ordered Mg0.25Zn0.75Se (P-43m, no. 215), platinum on the zinc site (Pt_Zn), chemically ordered alloy by DFT (r2SCAN) => distance from the Pt atom to its nearest neighbour, Se (charge 0) 2.49 Å, displacement of the Pt atom from the lattice site (charge 0) 0.27 Å, distance from the Pt atom to its nearest neighbour, Se (charge -1) 2.44 Å, displacement of the Pt atom from the lattice site (charge -1) 0.76 Å, distance from the Pt atom to its nearest neighbour, Se (charge -2) 2.43 Å, displacement of the Pt atom from the lattice site (charge -2) 1.06 Å